First-principles data

SrSnO3 in Imma, -3% biaxial strain in the (001) plane | PBEsol | strain energy per atom: 22.39 meV/atom | average in-plane stress (tensile positive): -9.155 GPa
monoclinic EuSr₂Al₂As₄ in C2/c | PBE+U | largest on-site spin moment: 6.730 μ_B
W3MoSe8 in Pmm2 | r2SCAN+rVV10 | calculated VBM–CBM gap: 0.91 eV
cubic ordered AlAs₀.₂₅P₀.₇₅ in P4̄3m, (111) biaxial strain, ε = -0.75% | PBE (remark: without LO-TO splitting) | top zone-centre optical mode: 422 cm-1
trigonal VW₃Se₄Te₄ in P3m1 | rVV10 | largest on-site spin moment: 0.792 μ_B
tetragonal hafnium germanate in P4/nbm | HSE03 | calculated VBM–CBM gap: 5.44 eV
WCrS4 in P-6m2 | rev-vdW-DF2 | ΔHf: -0.89 eV atom⁻¹
orthorhombic Mn₂Tl₅Ge₅ in Cmcm | PBE | cell volume per atom: 24.7 Å³ per atom
monoclinic ZrNbO₄ in C2/m | PBEsol | cell volume per atom: 13.2 Å³ per atom
orthorhombic ordered In₀.₄Ga₀.₆P₀.₄As₀.₆ in Imm2, external pressure of 2 GPa | PBEsol | length of lattice vector a: 4.005 angstrom | cell parameter along the b axis: 4.026 angstrom | unit-cell edge length c: 28.60 angstrom | crystal density: 5.226 g/cc | mean nearest-neighbour distance: 2.426 angstrom | shortest Ga–X distance (X in the first shell): 2.373 angstrom
vanadium disulfide, atomically thin sheet, strained +3% along both in-plane axes | r2SCAN | lowest optical phonon frequency at Γ (imaginary shown as negative): 189.6 cm-1
orthorhombic TiTaSi₄ in Amm2, uniaxial strain ∥ [010]: +0.5% | MACE-MPA-0 (machine-learned potential) | strain energy per atom: 0.270 meV/atom | uniaxial stress σ (positive in tension): 1.203 GPa
CrNiSe2 in P-3m1, +1.6% uniaxial strain along [1-100], other dimensions held | HSEsol | largest on-site spin moment: 3.224 μ_B
AuGaSSe in P-3m1 | PBE+D3(BJ) | ΔHf: -0.14 eV atom⁻¹
ordered ReS₁.₅Se₀.₅, atomically thin sheet | HSE06 (remark: doubtful: this k-mesh is coarse for a metal) | work function φ: 4.46 eV
α-silicon nitride in P31c | PBE+D3(BJ) (remark: doubtful: it includes the strain energy of another functional's geometry) | ΔHf: -1.26 eV atom⁻¹; vs observed: formation enthalpy = -828.9 kJ/mol, or -1.227 eV/atom (α)